* AuBO2 (Fmmm, no. 69): N12 volume 14 Å³ per atom